Simulation summary

| formula | symmetry | case | functional | remark | result |
|---|---|---|---|---|---|
| β-Ga2O3 | C2/m | Cl on O's site next to Zn on Ga's site, in its lowest form at each charge | HSE06 | the supercell may bias an open shell's anisotropy; not checked against measurements | lowest diagonal component of the elastic dipole tensor in its principal axes, for charge state +1 and a Fermi level at the valence band edge (positive if it swells the crystal) 12.6 eV; second-largest principal value of the elastic dipole tensor Pij at q = +1 with the Fermi level at the valence band edge (positive sign for expansion) 15.3 eV; largest principal value of the elastic dipole tensor in charge state +1 with the Fermi level at the VBM (positive for lattice expansion) 16.5 eV |
| *SiH2OH → *SiH2 + *OH on the Si-terminated (110) facet of Mo5Si3 | - | - | RPBE//rev-vdW-DF2 | - | barrier height from the adsorbed reactant to the transition state 0.90 eV |
| 2D heterojunction of monolayer HfSe2 and polar α-In2Se3-structured monolayer Al2Se3 | - | cells: 1×1 on 1×1, polar layer: strained to match, dipole toward HfSe2, fourfold side at the interface | HSE06 on r2SCAN+rVV10 geometries | not checked against measurements | valence band maximum at 0.24 of the way from Γ to M relative to the upper vacuum level -5.199 eV; layer 1 character of the valence-band maximum (bottom layer = 1) 100 %; layer 2 character of the valence-band maximum (bottom layer = 1) 0.00 %; energy of the conduction band bottom at M with the top-side vacuum level set to zero -4.823 eV; layer 1 contribution to the CBM (layers counted from the bottom) 0.00 %; layer 2 contribution to the CBM (layers counted from the bottom) 100 % |
| NbB2 | #191 | O interstitial, lowest-energy site, O coordinated by 2 B, O from H2O with H2 released | RPBE on rescaled r2SCAN geometries | not checked against measurements; the real crystal is probably full of vacancies, unlike this ideal one | solution energy E_sol excluding zero-point energy 4.51 eV; heat of solution with the ZPE correction calculated in r2SCAN 4.34 eV |
| ScAl | #221 | S interstitial, S incorporated from H2S with loss of H2, at its preferred site coordinated to 2 Al and 4 Sc | PBEsol on rescaled r2SCAN geometries | not checked against measurements | solution energy E_sol excluding zero-point energy -0.25 eV; heat of solution with the ZPE correction calculated in r2SCAN -0.31 eV |
| GaN | - | Ga vacancy neighboring Mn incorporated on the Ga sublattice, charge -2, spin 3/2, about Cs symmetry, nucleus: Ga with 4 N at 1.94 to 1.96 Å, 3.18 Å from the atom with the most spin | DD-PBE0 on HSE06 geometries | may be spin-contaminated; the isotropic part lacks core polarization | gallium-69 contact hyperfine constant 15.3 MHz; ⁶⁹Ga anisotropic hyperfine parameter b (A∥ = a + 2b) 0.62 MHz |
| layered hexagonal (held flat) AlN with Mg on 12.5% of the cation sites and Hf on 12.5% of the cation sites, with the dopants confined to every second basal plane | - | fully relaxed Al36Mg6Hf6N48 supercell | r2SCAN+rVV10 | not checked against measurements | lattice parameter a 3.385 angstrom; c-axis lattice constant 4.251 angstrom |
| initially clean W(110) with 14.2 H atoms added per nm² | - | recoil ejection of WH from the surface, outward-normal kick to the whole WH group incl. shared ligands, 10 W-W, 2 W-H and 2 H-W bonds to the surface, W 1.10 Å below the highest atom, 0.85 nm² cell, 0 K | PBEsol on r2SCAN geometries | the same calculation in r2SCAN missed its lab check on differences between elements' cohesive energies | frozen-geometry removal energy E_rem of neutral WH 11.77 eV |
| the gas-phase ion-pair formation e⁻ + TeH(NiPr2) → Te(NiPr2)⁺ + H⁻ + e⁻ | - | - | PBE0-D3(BJ)//ωB97X-D3(BJ) | not checked against measurements; a ground state's spin is unsure | reaction threshold energy from thermochemistry at 0 K 8.88 eV |
| Si-site La near the boundary between SiO2 and polar-face 4H-SiC | - | 0.9 Å from the SiO2/4H-SiC(000-1) interface (C face, interface 2), on the SiC side, site bonded to 4 C | TASK | one site in one model; shallow levels aren't counted; includes a wider rearrangement of the stack; its depth differs with its charge | equilibrium charge state for EF = E_VBM of 4H-SiC 1 e; stable charge state at the CBM of 4H-SiC -3 e |
| Ba-doped tetragonal (P42/nmc) Hf0.5Zr0.5O2 with Ba on 6.25% of cation sites and compensating vacancies on 3.12% of O sites | - | Hf15Zr15Ba2O62 SQS supercell, one configuration, matched to the polar phase's (111) plane at +2% biaxial strain, own lowest-energy orientation | r2SCAN+rVV10 | the tetragonal cell is distorted, and is tetragonal only on average | average bond length lav of O 2.148 angstrom |
| transition state for diffusion of S into the Al-terminated γ-TiAl(110) surface | - | indices of the four-atom cell, 1.5 S atoms/nm², between its most stable site up to 2.15 Å deep and that 2.15 to 5 Å deep | rev-vdW-DF2 | - | lower of the two S vibrational frequencies perpendicular to the path (host atoms fixed) 230 cm^-1; upper transverse-mode frequency of sulfur in the rigid-lattice approximation 519 cm^-1 |
| the reaction Cu(dmap)2* → Cu(dmap)* + dmap* on Al-terminated θ-CuAl2(001) precovered with 2.7 C2H5 per nm² | - | 1.83 nm² cell, dmap: 1-dimethylamino-2-propoxide | r2SCAN+rVV10//rev-vdW-DF2 | the same calculation in rev-vdW-DF2 missed its lab check on clean surfaces' barriers; the surface itself rearranges; an adsorbed state may be short-lived; the saddle has no imaginary mode on a rigid slab | barrier height from the adsorbed reactant to the transition state 0.05 eV |
| TiO2 | #141 | anatase structure, shear on the (001) plane along [010], all other stress components relaxed | PBEsol | - | shear stress (true) at 1.4% applied shear strain 0.65 GPa; shear stress (true) at 3.5% applied shear strain 1.63 GPa; shear stress (true) at 7% applied shear strain 3.09 GPa; shear stress (true) at 10.5% applied shear strain 4.23 GPa; shear stress (true) at 14% applied shear strain 4.84 GPa; shear stress (true) at 17.5% applied shear strain 5.33 GPa |
| bare hexagonal La2O3(0001) | - | ordered monolayer of the amine C8H19N (R-NH2 → RNH2*, R = octyl), 3.74 molecules per nm², 2 per cell | rev-vdW-DF2 | this kind of calculation missed its lab check | molecular layer thickness, taken as the vertical distance from the uncoated surface's top atom to the layer's top atom, H not counted 8.2 angstrom |
| β-Si3N4(0001) with NH2 and NH coverages of 6.0 and 6.0 nm⁻² | - | band of the less bonded N-H stretch of hydrogen-bonded NH2 bonded to Hf and Si (one mode per cell) at the reacting site after the step N-H* + HfI4 → N-HfI3* + HI, simulation cell of 1.5 nm² | PBEsol | not checked against measurements; the product may have lower forms; rough, from few k-points | IIR per cell (in-plane, x + y) 73 km/mol |
| zinc blende AlN with Ga on 4.17% of the cation sites and La on 4.17% of the cation sites | - | stress-free, one quasi-random Al44Ga2La2N48 cell | r2SCAN+rVV10 | not checked against measurements | relative energy (wurtzite phase = 0) 44.2 meV per formula unit |
| inward diffusion of O at the Si/Ti-terminated TiSi(210) surface | - | axes b < c < a, 1.0 O atoms/nm², from its most stable site up to 2.15 Å deep to that 2.15 to 4.3 Å deep | BEEF-vdW on rescaled rev-vdW-DF2 geometries | not checked against measurements; a host atom moved far off its site | overall activation energy (no ZPE) 1.18 eV |
| Si | - | substitutional Ge neighboring substitutional Au, charge 0, spin 3/2, about C3v symmetry, nucleus: Au with 3 Si at 2.42 Å and 1 Ge at 2.52 Å, part of the defect and with the most spin | HSE06 | the ground state is unsure | N↑ − N↓ in the atom's Voronoi cell 0.530 electrons; spin-up minus spin-down s occupation in the atom's PAW sphere -0.011 electrons; net p-electron spin within the atom's projector augmented-wave sphere 0.246 electrons; d-projected spin magnetization within the atom's PAW sphere 0.111 electrons |
| near-interface O interstitial in Si2N2O/Si(001) | - | interface 1, depth 4.4 Å (a-Si2N2O), coordinated by 2 Si at charge 0 and by 3 Si at charge -2, EF = Si VBM, O2 reference molecules | r2SCAN | one site in one model; includes a wider rearrangement of the stack; not checked against measurements | defect formation energy E_f for q = 0 -1.91 eV |
| clean GaAs(001) β2(2×4) | - | reaction Si2H6(g) → SiH3* + SiH3* (dissociative adsorption; SiH3 goes to the Ga atom and SiH3 to the As atom) at a threefold atom at the trench's edge and the dimer atom that it bears (bare Ga and bare As), surface supercell of 2.55 nm² | r2SCAN+rVV10 | this method missed its lab check on barriers | transition-state energy relative to the adsorbed state 1.48 eV; energy of the transition state above the separated reactants 0.89 eV; ΔE‡_rev 2.01 eV; maximum uphill energy along the reaction pathway, from any state to any later one 1.48 eV |
| Si0.5Ge0.5(100) with all dimers as OH–Si–Ge–H, alternating in orientation along the row | - | C atom (in C4F6; bonded to 2 F and C) of reacted hexafluorobutadiene (inserted into a surface Ge-Si bond), at a coverage of 0.82/nm² | r2SCAN ΔSCF on r2SCAN+rVV10 geometries | not checked against measurements; one random arrangement of the alloy; other products may be lower | initial-state C 1s binding energy shift with respect to C bound to 2 F and another C in gaseous C4F6 -0.43 eV |
| HfZrO4 | #7 | La incorporated on the Hf sublattice neighboring F incorporated on the O sublattice, polar orthorhombic phase, Hf and Zr in alternate (001) planes, charge +1, spin 1/2, on the O site with 1 Hf and 2 Zr at a mean 2.11 Å, about C1 symmetry, nucleus: Hf with 7 O at 2.02 to 2.27 Å, 2.1 Å from the atom with the most spin | HSE06 | a lower, rearranged state exists | N↑ − N↓ in the atom's Voronoi cell -0.013 electrons; spin-up minus spin-down s occupation in the atom's PAW sphere -0.001 electrons; d-projected spin magnetization within the atom's PAW sphere -0.012 electrons |
| P in-diffusion at Si-terminated CoSi2(111) | - | P at 2.0 at./nm², from its strongest binding site on the surface to its strongest within 2.58 Å below it | BEEF-vdW on rescaled rev-vdW-DF2 geometries | not checked against measurements; the thin clean slab is slightly more stable with its upper planes slid; the saddle leads to a state with a displaced host atom | overall activation energy (no ZPE) 3.14 eV |